DFT results

We ran r2SCAN+D3(BJ) on C6H4IN3 (Fdd2) and found that its ΔH_f is 0.09 eV per atom.
When CoNiMo2 (P4/mmm) is calculated with PBEsol (remark: doubtful), the ΔH_f is 0.00 eV per atom.
When MoCu2Se4 (Ama2) is calculated with rev-vdW-DF2, the ΔH_f is -0.13 eV per atom.
When AlNiPd6 (P4/mmm) is calculated with PBEsol, the ΔH_f is -0.30 eV per atom.